First-principles data

ordered Sc$_{0.5}$In$_{0.5}$N [C2/m] by GGA-PBE → bulk modulus 182 GPa
PdTa2S3Se3 [Cm], neutral Ta vacancy (next to 4 S and 3 Se), 27-atom cell by r2SCAN+D3(BJ) → mean outward shift of the defect site's first shell of neighbours -0.102 Å, largest shift of a host atom 1.528 Å